Computed values

DFT (PBEsol) gives the point defect Hg$_\text{Al}$ in tetragonal ThAl$_4$C$_4$ in I4/m, #87 (1-in-12 replacement) a density of states N(E) averaged over approximately E$_F$ ± 0.4 eV of 0.282 states/eV per atom.
DFT (PBEsol) predicts that TiNbB2 in Amm2 (remark: doubtful: it relaxed to a cell whose proportions differ from the given one's by over 8%) has a density of states N(E) averaged over approximately E$_F$ ± 0.4 eV of 0.417 states/eV per atom.
DFT (LDA) gives Sn2SSeTe2 in P3m1 a density of states N(E) averaged over approximately E$_F$ ± 0.4 eV of 0.352 states/eV per atom.
In the lab, Fe2TeO6 (P42/mnm) shows an ordered moment of 4.19 μB (for Fe, 4.2 K). DFT (PBE) predicts that trirutile iron(III) tellurate (remark: not the ground state) has a density of states N(E) averaged over approximately E$_F$ ± 0.4 eV of 0.486 states/eV per atom, a spin polarization P close to the Fermi level of -41.40 % and a maximum atom-resolved spin moment of 2.429 μB.
DFT (PBE) predicts that the point defect Sc$_\text{Y}$ in tetragonal YB$_2$C$_2$ in P4/mbm, #127 (1-in-8 replacement) has a density of states N(E) averaged over approximately E$_F$ ± 0.4 eV of 0.176 states/eV per atom.
DFT (r2SCAN) predicts that tetragonal Si$_2$CGe in P$\bar{4}$m2, #115 has a density of states N(E) averaged over approximately E$_F$ ± 0.4 eV of 0.164 states/eV per atom.
DFT (PBE) gives the point defect Zn$_\text{Ni}$ (10-fold site) in orthorhombic PtNi$_3$Ge$_2$Si$_2$ in Amm2, #38 (1-in-12 replacement) a density of states N(E) averaged over approximately E$_F$ ± 0.4 eV of 0.370 states/eV per atom.
DFT (PBE) predicts that the point defect Mo$_\text{Hf}$ (next to 2 C and 4 N) in tetragonal TiHf$_2$C$_2$N in I4mm, #107 (1-in-10 replacement) has a density of states N(E) averaged over approximately E$_F$ ± 0.4 eV of 0.224 states/eV per atom.